Calculated properties

At the DFT-LDA level, the ordered Cd0.5Hg0.5S0.5Se0.5 (100) surface (Pmn21) (10.6 Å slab) shows an electron affinity of 4.96 eV.
At the r²SCAN level, the (11-20) surface of CoPt (R3m) (5.3 Å film) shows a density of states within about 0.2 eV of the Fermi level of 0.905 states/eV per atom, a spin polarisation near the Fermi level of -36.36 % and a largest spin moment on one atom of 2.250 μB.